First-principles data

DSH gives FeCuC5N6O (I4mm) (+2.4% (001) biaxial strain, out-of-plane dimension fixed) a maximum site-projected spin moment of 1.130 μB. HISS predicts that MoTeS4 (P2/m) has a maximum site-projected spin moment of 2.013 μB. LDA gives CuCd2As2O8 (P-1) a maximum site-projected spin moment of 0.000 μB. r2SCAN predicts that Mg2Sc2MoWO8 (C2/m) (ε = +1.5% along [010], all other strain components zero) (remark: not the ground state) has a maximum site-projected spin moment of 1.591 μB, a strain energy Es of 2.413 meV atom⁻¹ and a tension-positive uniaxial stress of 4.389 GPa.